Computed values

trigonal Nb₃WS₇Se (P3m1) / LDA (remark: doubtful) / density of states within about 0.4 eV of the Fermi level: 0.537 states/eV per atom
hexagonal Al₂Ni₇Si₂ (P-6m2) / revTPSS / density of states within about 0.4 eV of the Fermi level: 0.524 states/eV per atom
HfNb2TiO8 (Cmm2), +1.5% biaxial strain in the (010) plane / GGA-PBEsol (remark: doubtful: the average over energy may be far from the value at the Fermi level itself, and can even change the other way) / density of states within about 0.4 eV of the Fermi level: 0.474 states/eV per atom
WMo7N8 (Cm), at 9 GPa / revPBE / density of states within about 0.4 eV of the Fermi level: 0.401 states/eV per atom